hexagonal palladium silicide [P-62m]; DFT (r2SCAN); bulk modulus B0 194 GPa